Computed values

monolayer α-In₂Se₃-type Al₂Se₂Te whose planes run Se, Al, Se, Al, Te from the bottom, the polar form is the one with its fourfold metal below, in the reversed form with its fourfold metal above, on the polar form's lattice by PBEsol with spin-orbit coupling (remark: not checked against measurements) => valence band maximum relative to the vacuum above (at Γ) -4.712 eV, conduction band minimum relative to the vacuum above (at 0.96 of the way from Γ to M) -2.986 eV
an NbOI2-type monolayer of NbOFCl (Cl and F on alternate bridges, with the metals paired across Cl), relaxed from a polar start by r2SCAN (remark: not checked against measurements; another form is lower than the polar one) => valence band maximum relative to the vacuum above -5.932 eV, conduction band minimum relative to the vacuum above -5.001 eV